DFT results

PBEsol gives Ti$_{2}$N$_{2}$O (P$\bar{3}$m1) (remark: doubtful: the cell is unstable against strain in DFT) a stiffness matrix element C11 of 345.9 GPa, a stiffness matrix element C12 of 212.4 GPa, a stiffness matrix element C13 of 157.3 GPa, a stiffness matrix element C33 of 271.0 GPa and a stiffness matrix element C44 of 95.92 GPa.
PET-MAD-S 1.6 (machine-learned potential) gives AgY$_{3}$As$_{2}$Te$_{2}$ (P$\bar{4}$m2) a stiffness matrix element C11 of 43.14 GPa, a stiffness matrix element C12 of 125.7 GPa, a stiffness matrix element C13 of 28.97 GPa, a stiffness matrix element C33 of 26.28 GPa and a stiffness matrix element C44 of -5.21 GPa.
EAM (force field) predicts that TiNi$_{3}$ (Fm$\bar{3}$m) (remark: doubtful: the cell is unstable against strain in DFT) has a stiffness matrix element C11 of 117.3 GPa, a stiffness matrix element C12 of 125.8 GPa and a stiffness matrix element C44 of 84.83 GPa.
PET-OMat-S (machine-learned potential) predicts that Ag2CdSTe (P3m1) has a stiffness matrix element C11 of 59.81 GPa, a stiffness matrix element C12 of 56.55 GPa, a stiffness matrix element C13 of 37.56 GPa, a stiffness matrix element C33 of 67.81 GPa and a stiffness matrix element C44 of 2.08 GPa.